crystal, functional, remark, result
splitting of Rh(CH2CHCH2)(CH2CHCH)* into co-products Rh(CH2CHCH2)* and CH2CHCH* on the (211) face of rhodium, harmonic transition-state theory on RPBE//rev-vdW-DF2, the saddle has no imaginary mode on a rigid slab, "log10 k_fwd (s⁻¹) at 200 °C 11.0; log10 k_fwd (s⁻¹) at 300 °C 11.3; log10 k_fwd (s⁻¹) at 400 °C 11.5; lg(k_rev/s⁻¹) at 300 °C, site-normalised, unit coverages 11.0"
BHBr2* dissociation to BHBr* + Br* at the (111) surface of molybdenum, harmonic transition-state theory on rev-vdW-DF2, this method missed its lab check on barriers; a reactant or product has no intact minimum; further bonds break past the saddle, log10 k_fwd (s⁻¹) at 200 °C 12.4; log10 k_fwd (s⁻¹) at 300 °C 12.4; log10 k_fwd (s⁻¹) at 400 °C 12.5; log₁₀ of the surface reaction probability per collision from the gas phase at 300 °C 0.0
NH2NH* dissociation to NHNH* + H* at the (10-15) surface of ruthenium, harmonic transition-state theory on rev-vdW-DF2, this method missed its lab check on barriers, "log10 k_fwd (s⁻¹) at 200 °C 6.8; log10 k_fwd (s⁻¹) at 300 °C 8.0; log10 k_fwd (s⁻¹) at 400 °C 8.8; lg(k_rev/s⁻¹) at 300 °C, site-normalised, unit coverages 2.0"
the reaction CCHCH2CCCH2CH2CO* + O* → CCHCHCCCH2CH2CO* + OH* on Ir(211), harmonic transition-state theory on RPBE//rev-vdW-DF2, -, "log10(k_f/s⁻¹) at 200 °C, per site at unit coverages -1.0; log10(k_f/s⁻¹) at 300 °C, per site at unit coverages 1.4; log10(k_f/s⁻¹) at 400 °C, per site at unit coverages 3.1; lg(k_rev/s⁻¹) at 300 °C, site-normalised, unit coverages -2.6"